r2SCAN gives Sr3HfTa2O9 in Cmmm, no. 65 a heat of formation of -3.33 eV/atom.